r2SCAN+rVV10//rev-vdW-DF2 predicts that COOH* on Cl-precovered Mo(321), 7.2 Cl nm⁻² (supercell area of 1.11 nm²) (remark: the same calculation in rev-vdW-DF2 missed its lab check on clean surfaces) has an E_f [H2O(g)/CH4(g)/H2(g) reference] of 1.04 eV and a change in adsorption energy relative to the clean surface (positive = weaker binding) of 0.62 eV. rev-vdW-DF2 predicts that N(CH3)2 on the Mo/Si-terminated (110) surface of tetragonal MoSi2 (remark: this method missed its lab check) has an E_f [CH4(g)/NH3(g)/H2(g) reference] of 1.07 eV. HSE gives an As vacancy near the Al2O3/In-terminated InAs(001) interface (2.0 Å into the InAs from interface 1, the upper cation-terminated (001) face of InAs against Al2O3, at a site bonded to 4 In, Fermi level at the VBM of InAs, against grey As) (remark: one site in one model; includes a wider rearrangement of the stack; not converged with the cell's size; not checked against measurements) a formation energy of the -3 charge state of 5.88 eV. r²SCAN gives Ge_Hf near the a-HfO2/a-SiO2 interface (0.1 Å into the amorphous HfO2 from interface 2, at a site bonded to 7 O, Fermi level at the VBM of amorphous HfO2, against Ge and hcp Hf) (remark: one site in one model; not checked against measurements) a formation energy of the 0 charge state of 6.61 eV and a formation energy of the -1 charge state of 9.31 eV. DD-PBE0 predicts that interstitial O in amorphous InGaZnO4 (cooling rate of 3 × 10¹² K/s) (at a site where it rests at charge 0 as a peroxide ion, with O bonded to Ga at 2.01 Å, In at 2.19 Å, In at 2.30 Å, and O bonded to Zn at 1.96 Å, In at 2.42 Å, Fermi level at the conduction band minimum, against ½O2) (remark: a learned potential made the glass; not checked against measurements, and a related check on crystals missed; one site in one model) has an energy required to form the defect in charge state 0 of 1.12 eV and an energy required to form the defect in charge state -2 of -1.44 eV. optB88-vdW//rev-vdW-DF2 gives ZrCp2 adsorbed on Al-terminated D023-ZrAl3(110) (remark: the same calculation in rev-vdW-DF2 missed its lab check) a formation energy, ΔE_form, using solid Zr, CH4 gas and H2 gas as references of 8.71 eV. RPBE//rev-vdW-DF2 gives CHCCHCC adsorbed on Al/Co-terminated CoAl(110) precovered with 3.3 I per nm² (0.91 nm² cell) (remark: the same calculation in rev-vdW-DF2 missed its lab check on clean surfaces) an energy of formation from CH4(g) and H2(g) of 8.60 eV and a change in adsorption energy relative to the clean surface (positive = weaker binding) of 1.02 eV. rev-vdW-DF2 gives atomic Al adsorbed on Al/Ni-terminated NiAl(110) precovered with 5.3 Al(CH3) per nm² (supercell area of 0.94 nm²) (remark: this method missed its lab check on clean surfaces) a formation energy referenced to solid Al of 0.07 eV and a change in adsorption energy relative to the clean surface (positive = weaker binding) of -0.11 eV. RPBE//rev-vdW-DF2 predicts that CH3CHCH2N(CH3)CH3 on Al-terminated Ni2Al3(10-11) (remark: the same calculation in rev-vdW-DF2 missed its lab check) has an E_f [CH4(g)/NH3(g)/H2(g) reference] of 4.50 eV. optB88-vdW//rev-vdW-DF2 predicts that the CH3C(O)2CHCO adsorbate on Rh(100) (remark: the same calculation in rev-vdW-DF2 missed its lab check) has an E_f [CH4(g)/H2O(g)/H2(g) reference] of 3.97 eV. r²SCAN predicts that arsenic vacancy near the HfO2/GaAs(110) interface (0.9 Å into the GaAs from interface 1, the upper (110) face of GaAs against HfO2, at a site bonded to 3 Ga + 1 Hf, Fermi level at the VBM of GaAs, against grey As) (remark: one site in one model; includes a wider rearrangement of the stack; not converged with the cell's size; not checked against measurements) has a formation energy of the +1 charge state of 1.74 eV, a formation energy of the 0 charge state of 2.26 eV and a formation energy of the -1 charge state of 2.52 eV. HISS predicts that a near-interfacial C_i defect in the SiO2-on-4H-SiC(11-20) structure (1.3 Å into the amorphous SiO2 from interface 2, bonded to 1 C + 1 H + 1 O + 1 Si at charge +2, bonded to 1 O + 2 Si at charge -2, Fermi level at the VBM of 4H-SiC, against graphite) (remark: one site in one model; includes a wider rearrangement of the stack; not checked against measurements) has a formation energy of the -1 charge state of 8.00 eV and a formation energy of the -2 charge state of 12.30 eV. optB88-vdW//rev-vdW-DF2 predicts that N(CH3)2 adsorbed on Al-terminated Al3Ta(110) precovered with 8.6 O per nm² (1.4 nm² cell) (remark: the same calculation in rev-vdW-DF2 missed its lab check on clean surfaces; the surface itself rearranges; the layer rearranges into a lower form than its reference; the search may have missed a lower arrangement of the layer) has an E_f [CH4(g)/NH3(g)/H2(g) reference] of -0.18 eV and a change in adsorption energy relative to the clean surface (positive = weaker binding) of -0.69 eV. r2SCAN+rVV10//rev-vdW-DF2 gives atomic H adsorbed on Si-terminated MnP-type RhSi(011) (axes b < a < c) precovered with 20.2 Rh per nm² (supercell area of 1.58 nm²) (remark: the same calculation in rev-vdW-DF2 missed its lab check on clean surfaces) a formation energy relative to H2(g) of -0.67 eV and a change in adsorption energy relative to the clean surface (positive = weaker binding) of -0.29 eV. optB88-vdW//rev-vdW-DF2 gives Co/Si-terminated CoSi2(110) with adsorbed cyclo-C(CH2CH3)(SiI)CHCHCHCH (remark: the same calculation in rev-vdW-DF2 missed its lab check) a formation energy referenced to gas-phase CH4, SiH4, HI and H2 of 4.55 eV. r²SCAN predicts that O_i near the Al2SiO5/GaN(0001) interface (1.3 Å into the GaN from interface 2, the N face, (000-1), of GaN against Al2SiO5, bonded to 4 Ga at charge +2, bonded to 3 Ga at charge -2, Fermi level at the VBM of GaN, against O2 molecules) (remark: one site in one model; includes a wider rearrangement of the stack; the defect moves or rebonds away from this site; its depth differs with its charge; not checked against measurements) has a formation energy of the +2 charge state of -1.15 eV. r²SCAN gives interstitial O in amorphous In-Ga-Zn oxide (In:Ga:Zn = 1:2:1) (at a site where it rests at charge 0 as a peroxide ion, with O bonded to In at 2.11 Å, Zn at 2.11 Å, and O bonded to Ga at 1.85 Å, In at 2.32 Å, Fermi level at the conduction band minimum, against ½O2) (remark: a learned potential made the glass; not checked against measurements, and a related check on crystals missed; one site in one model) an energy required to form the defect in charge state -2 of -1.33 eV. HISS gives Al_Ga near the pseudomorphic Al0.25Ga0.75N/GaN(0001) heterointerface (6.2 Å into the GaN from interface 1, the Ga face, (0001), of GaN against Al0.25Ga0.75N, at a site bonded to 4 N, Fermi level at the VBM of GaN, against fcc Al and α-Ga) (remark: one site in one model; a hybrid's energy for a metal is a doubtful reference; not checked against measurements) a formation energy of the 0 charge state of -1.94 eV. HSE gives interstitial H near the interface of HfO2 on In-terminated InAs(001) (6.2 Å into the InAs from interface 1, the upper cation-terminated (001) face of InAs against HfO2, bonded to 1 As at charge +1, bonded to 1 In at charge -1, Fermi level at the VBM of InAs, against H2 molecules) (remark: one site in one model; not checked against measurements) a formation energy of the +1 charge state of 0.46 eV and a formation energy of the 0 charge state of 1.64 eV. r2SCAN+rVV10//rev-vdW-DF2 predicts that Al(C2H5)Cl* on Al/Cu-terminated η2-CuAl(001), Miller indices in the b < c < a setting (remark: the same calculation in rev-vdW-DF2 missed its lab check) has a reaction energy to form it from solid aluminum and gaseous CH4, HCl and H2 of -0.75 eV. optB88-vdW//rev-vdW-DF2 predicts that atomic N adsorbed on Ru(0001) precovered with 1.9 (MeCp) per nm² (1.59 nm² cell) (remark: the same calculation in rev-vdW-DF2 missed its lab check on clean surfaces) has an energy of formation from NH3(g) and H2(g) of -0.40 eV. r2SCAN+rVV10//rev-vdW-DF2 predicts that atomic W adsorbed on Si-terminated tetragonal WSi2(112) precovered with 4.8 I per nm² (1.24 nm² cell) (remark: the same calculation in rev-vdW-DF2 missed its lab check on clean surfaces) has a formation energy referenced to solid W of 0.22 eV and a change in adsorption energy relative to the clean surface (positive = weaker binding) of -1.30 eV. r²SCAN predicts that oxygen vacancy near the a-ZrO2/a-SiO2 interface (interface 2, depth 0.6 Å into a-ZrO2, CN(Si) = 1, CN(Zr) = 2, Fermi energy at the a-ZrO2 VBM, molecular O2 as reference) (remark: one site in one model; a nearby site is lower; a lower state of another sort isn't counted; not checked against measurements) has a formation energy of the +1 charge state of 4.47 eV. HISS gives interstitial F in amorphous In-Ga-Zn-O with an In:Ga:Zn atomic ratio of 1:3:2 (site where it relaxes to a fluoride ion in charge state -1, F coordinated to two Ga atoms at 1.97 and 2.20 Å, EF at the CBM, relative to ½F2) (remark: a learned potential made the glass; not checked against measurements; one site in one model) an energy required to form the defect in charge state -1 of -3.80 eV.